Simulation summary

Calculations on Sr3BiFe2O9 (P-3m1) with r²SCAN+U yield a ΔHf of -2.17 eV/atom.

Calculations on LaPdGe (P-6m2) with r2SCAN yield a ΔHf of -0.99 eV/atom.